Task: estimate the PET-OMat-S (machine-learned potential) result for Al1 C2 In1 Nb4 [#187].
Answer: lowest zone-centre optic mode frequency (negative when imaginary) 75.73 1/cm